First-principles data

orthorhombic TiMo3N2 [Imm2], (010) facet, 8.4 Å film by PET-MAD-S 1.6 (machine-learned potential) -> E_surf 1.98 J/m2
PtTe [R-3m] by LDA -> DOS within ~0.4 eV of EF 0.455 states/eV per atom